DFT results

elementary step Si₃H₈* → SiH₃SiH₂SiH₂* + H* on the Co/Si-terminated CoSi(100) surface precovered by 0.6 iPr-dad nm⁻², 1.56 nm² cell, iPr-dad: 1,4-diisopropyl-1,4-diazabutadiene by rev-vdW-DF2 => dTS(Si-H), breaking bond 2.65 Å, magnitude of the imaginary frequency at the transition state in the rigid-slab approximation 354 1/cm, q_Bader(ads) at the TS -0.13 e, change in forward activation energy on including zero-point energy -0.08 eV
surface step SiHOC(CF₃)(CHC(CF₃)(O))* → SiOC(CF₃)(CHC(CF₃)(O))* + H* on the Rh(100) surface by rev-vdW-DF2 (remark: further bonds break past the saddle) => dTS(Si-H), breaking bond 1.58 Å, magnitude of the imaginary frequency at the transition state in the rigid-slab approximation 359 1/cm, q_Bader(ads) at the TS -0.15 e, change in forward activation energy on including zero-point energy -0.06 eV
splitting of adsorbed SiH₂Cl₂ into adsorbed SiHCl₂ and one hydrogen adatom on Si-terminated NbSi₂(101̄2) with silicon predeposited at an areal density of 13.7 atoms/nm², supercell area of 1.53 nm² by rev-vdW-DF2 (remark: the layer has a lower arrangement that the search missed; the surface itself rearranges) => dTS(Si-H), breaking bond 1.67 Å, magnitude of the imaginary frequency at the transition state in the rigid-slab approximation 103 1/cm, q_Bader(ads) at the TS -0.34 e, change in forward activation energy on including zero-point energy -0.08 eV
the reaction cyclo[CH(SiH)CHCHCHCH]* → cyclo[CH(Si)CHCHCHCH]* + H* on Si/Ti-terminated C54-TiSi2(131) (axes a < b < c) by rev-vdW-DF2 => dTS(Si-H), breaking bond 2.16 Å, magnitude of the imaginary frequency at the transition state in the rigid-slab approximation 589 1/cm, q_Bader(ads) at the TS -0.66 e, change in forward activation energy on including zero-point energy -0.06 eV